Computed values

ωB97X-D3(BJ) gives the transition state of the gas-phase ligand exchange SiHCl(CH3)2 + AlH3 → SiH2ClCH3 + AlH2(CH3) (singlet path) a Al-C distance (forming bond) of 2.11 Å and a Al-C Mayer bond order (forming bond) of 0.56.
ωB97X-D3(BJ) predicts that the transition state of the gas-phase ligand exchange Ir(EtCp)(CO)2 + Al(CH3)3 → Ir(CH3)(CO)2 + Al(EtCp)(CH3)2 (singlet path, step 1 of 2) has a Al-C distance (bond that the reaction forms) of 2.47 Å and a Al-C Mayer bond order (bond that the reaction forms) of 0.28.
ωB97X-D3(BJ) predicts that an intermediate of the gas-phase ligand exchange TaCp(CO)4 + AlCl3 → TaCl(CO)4 + AlCpCl2 (singlet, with both the old and the new bonds) has a Al-C distance (bond that the reaction forms) of 1.99 Å and a Al-C Mayer bond order (bond that the reaction forms) of 1.09.